Calculated properties

- amorphous oxide with a metal composition of In:Ga:Zn = 4:2:3, O atom (bonded to 4 In; 3.10 Å from the defect) at interstitial H (charge -1; as a hydroxyl; nearest metals Zn at 2.3 Å, Zn at 2.5 Å, Zn at 2.7 Å, In at 2.7 Å and In at 2.8 Å): LAK on r²SCAN geometries (remark: such values missed their lab check; a learned potential made the glass; it may ionize in a larger cell; metals trap two of the electrons, and in HSE06 such forms are almost never as stable as charge +1) oxygen-17 quadrupolar coupling C_Q -2.13 MHz
- Si-Si bond-breaking attack of OH⁻(aq) on the SiH2(OH)-SiH(SiH3)2 cluster model of silicon, 3 additional explicit water molecules, 1 M etchant, direct pathway without adduct formation: r²SCAN-D4/SMD//B3LYP-D4 (remark: this method missed its lab check; the change with temperature is unreliable) log10 of the Eyring rate constant per bond (s⁻¹) at 80 °C and 1 M etchant 2.7
- otherwise H-terminated Si(001)-2×1, band of the Ge-H stretch of GeH bonded to two Si (one mode per cell) at the reacting site after the step Cl* + H* → HCl(g) (with both atoms from the first of two neighbouring top atoms that aren't dimerised (SiH-Cl and GeH-H); each site atom also has an outer H), cell area 2.4 nm²: rev-vdW-DF2 (remark: the product may have lower forms) bond length averaged over the stretching bonds 1.557 Å
- amorphous In-Ga-Zn oxide (In:Ga:Zn = 10:1:1), In atom (bonded to 6 O; 3.72 Å from the defect) at interstitial H (charge -1; as H on metal; nearest metals In at 1.8 Å, In at 2.1 Å, In at 2.9 Å, In at 2.9 Å and In at 3.2 Å): HSE06 on r²SCAN geometries (remark: such values missed their lab check, which had only other elements; a learned potential made the glass; usually not the lowest form at this charge) quadrupole coupling constant C_Q of ¹¹⁵In -175 MHz
- a-InGaZnO4 at a low density of 5.24 g/cm³, O atom (bonded to 2 In and 1 Ga; 2.86 Å from the defect) at an O vacancy holding two H (charge 0; as two H on metals; the missing O was bonded to 2 Ga and 1 Zn; nearest metals Ga at 1.9 Å, Zn at 2.1 Å, Ga at 2.2 Å, In at 3.4 Å and Ga at 3.7 Å): HSE06 on r²SCAN geometries (remark: such values missed their lab check; a learned potential made the glass) oxygen-17 quadrupolar coupling C_Q 5.03 MHz
- reaction CuH* + H* → Cu* + H2* on Al-terminated θ-CuAl2(001): RPBE//rev-vdW-DF2 (remark: the saddle is only one stage's, and another may be higher; a lower minimum lies just before the saddle; DFT didn't follow the whole path) E_act vs. separately adsorbed reactants 0.72 eV
- reaction cymene* → cyclo[C(C(CH3)2)CHCHC(CH3)CHCH]* + H* on Ru(10-11), cymene: p-cymene: rev-vdW-DF2 d(C–H) at the transition state for the bond being cleaved 1.43 Å, rigid-slab imaginary frequency at the first-order saddle point, given as a positive number 627 cm^-1, net atomic Bader charges summed over the adsorbate in the transition state -0.53 e, zero-point energy correction to the forward activation energy -0.12 eV
- gaseous Ga(allyl)2, name: bis(allyl)gallium: binary-encounter-Bethe (BEB) theory on Hartree-Fock orbitals with an ωB97M-V threshold (remark: not checked against measurements) 8 eV total electron ionisation (EI) cross-section 0.242 Å², 10 eV total electron ionisation (EI) cross-section 0.930 Å², 12 eV total electron ionisation (EI) cross-section 1.93 Å², 15 eV total electron ionisation (EI) cross-section 3.74 Å², 20 eV total electron ionisation (EI) cross-section 7.53 Å², 30 eV total electron ionisation (EI) cross-section 13.0 Å²
- α-Si3N4 in P31c, Ir on Si's site, on the 6c site with 4 N neighbours at a mean 1.74 Å: HSE06 hybrid DFT free-to-bound emission linewidth at 300 K (hole capture in charge state -1) 0.64 eV
- hydroxylated (101) surface of α-cristobalite SiO2, 4.9 OH nm⁻², all single silanols, reaction O-Ru(C5H5)(CO)2* + H2O → O-Ru(OH)(CO)2* + CpH (co-reactant's ligand exchange; following O-H* + RuCpEt(CO)2 → O-Ru(C5H5)(CO)2* + C2H6; the grafted Ru is bonded to one O of the surface), 1.63 nm² surface cell: transition-state theory on r²SCAN+rVV10 (remark: this method missed its lab check on barriers; the products lie above the transition state) log10 of the rate coefficient in s⁻¹ for crossing the barrier out of the adsorbed state at 300 °C -0.7, log10 of the rate coefficient in s⁻¹ for crossing the barrier out of the adsorbed state at 400 °C 1.3
- [Hg(C2H8N2)(H2O)3]²⁺ in aqueous solution, distorted square pyramidal, singlet, ligand bound by 2 amine N; ligand, in any protonation state: ethylenediamine: B3LYP-D4/C-PCM with no outer waters highest harmonic vibrational frequency 3832 cm^-1
- clean (001)-oriented C54 TiSi2 surface, surface Ti atom (bonded to H and 8 Si; level with the adsorbate-free surface's top heavy atom) beside reacted HBr (split into Br (on Ti) and H (on Si and Ti)), θ = 0.64 nm⁻²: RPBE ΔSCF on r²SCAN+rVV10 geometries (remark: its lab check passed, but had no case like this; the thin slab distorts; the surface is metastable, as it has a lower form; its calibration, in a metal, may not carry over; other products may be lower) Ti 2p3/2 BE (vs. EF, one-point calibration to experiment) 453.87 eV
- LiIrSn4 in No. 140, crystal structure from r2SCAN: HSE06 hybrid DFT specific Sharvin conductance, (001) plane 0.273 ×10¹⁵ S/m², specific Sharvin conductance, (100) plane 0.116 ×10¹⁵ S/m², specific Sharvin conductance, (110) plane 0.123 ×10¹⁵ S/m², specific Sharvin conductance, (101) plane 0.185 ×10¹⁵ S/m², specific Sharvin conductance, (111) plane 0.166 ×10¹⁵ S/m²
- reaction of MoBr4 gas with 2 Al(CH3)3 gas to form solid molybdenum, 2 Al(CH3)Br2(g) and 2 C2H6(g): ωB97M-V with measured sublimation enthalpies (remark: this method missed its lab check) enthalpy change of the reaction at 298 K -5.68 eV
- water-induced Ge–H bond rupture in Ge(SiH3)2(OH)–H, a cluster model for SiGe, in aqueous solution, +3 explicit H2O, pure H2O, direct, no adduct: B3LYP-D4/C-PCM (remark: this method missed its lab check; ωB97M-V's barriers for Ge and SiGe are far above those from measured etch rates) free energy rise between the two structures that determine the ωB97M-V barrier (25 °C) 159.0 kJ mol⁻¹
- wurtzite AlN with 16.7% Li and 16.7% P on the cation sublattice, zero pressure, one Al32Li8P8N48 SQS, single-domain state: r2SCAN meta-GGA (remark: not checked against measurements) e33 piezoelectric coefficient 1.52 C m⁻², e31 piezoelectric coefficient -0.25 C m⁻², e15 piezoelectric coefficient -0.17 C m⁻², effective e31 of a clamped film -0.75 C m⁻²